Calculated properties

UZr3C4 in I4/mmm, (100) surface by RPBE (remark: on (100), N next to Zr, H to C) => RPBE energy of NH3 fragments coadsorbed on neighboring sites -0.34 eV